Calculated properties

orthorhombic Ba2LaRuS3O3 (space group Fmm2); r2SCAN meta-GGA (remark: doubtful: the cell and its end members may not have kept one structure); formation energy referenced to the Fm-3m phases of Ba2LaRuO6 and Ba2LaRuS6: 67.23 meV atom⁻¹